Calculated properties

monoclinic MnAsS4 [C2/m, No. 12]
functional: r2SCAN meta-GGA
remark: doubtful: it includes the strain energy of another functional's geometry
E_f: -0.4 eV atom⁻¹

GeSi3 [P3m1], at 2 GPa
functional: GFN1-xTB (tight binding)
theoretical min. direct gap: 0.751 eV

Sn3Ge3Pb2 [R3m]
functional: DFT (PBEsol)
average volume per atom: 32 Å³ per atom

MoGaOBr4 [C2]
functional: HSE06 hybrid DFT
magnetization M: 0.1 Bohr magnetons per atom

HfNbRuCu [Pmmm]
functional: r2SCAN+rVV10
electronic density of states near the Fermi level (within about 0.2 eV): 0.543 states/eV per atom
average Fermi velocity: 4.798 10⁵ m/s

hexagonal RaS [P63/mmc, No. 194]
functional: HSE06 hybrid DFT
theoretical energy band gap: 3.0 eV

AlNb2B6 [P6/mmm]
functional: HSEsol
average volume per atom: 9 Å³ per atom

Mn5Ga [Cmmm]
functional: DFT (PBEsol)
lowest optical-branch frequency at the BZ center (negative for an imaginary mode): 180.1 cm-1

hexagonal ReIr3 [P63/mmc, No. 194]
functional: r2SCAN meta-GGA
bulk resistivity at room temperature: 22 μΩ-cm

rhombohedral ScCa2BiO6 [R3, No. 146], applied [0001]–[11-20] shear of +3.38%
functional: DFT (PBEsol)
remark: without LO-TO splitting
highest Γ-point phonon frequency: 655 cm-1

rhombohedral Li2MgHgF6 [R3, No. 146], ε_[0001] = +1%, uniaxial
functional: HSE06+BSE
binding energy E_b of the lowest-energy direct exciton: 1.418 eV
lowest dipole-allowed exciton energy: 3.671 eV
refractive index at λ = 589 nm from the Bethe–Salpeter equation: 1.638

rhombohedral LiYTeSe [R3m, No. 160]
functional: DFT (PBEsol)
remark: without LO-TO splitting
highest Γ-point phonon frequency: 247 cm-1

hexagonal RbBeSb [P-6m2, No. 187]
functional: HSEsol
theoretical energy band gap: 1.3 eV

trigonal Ba3Hf2TiO9 [P-3m1, No. 164]
functional: DFT (PBEsol)
static dielectric constant: 69

trigonal BeCd2Se3 [P3m1, No. 156]
functional: r2SCAN meta-GGA
effective mass of electrons: 0.14 m_0

cubic Tl3NbS4 [I-43m, No. 217]
functional: PBEsol+DMFT
maximum dynamically screened moment of a d shell in the paramagnetic state: 0.032 μB
highest instantaneous on-site magnetic moment of the d electrons: 1.653 μB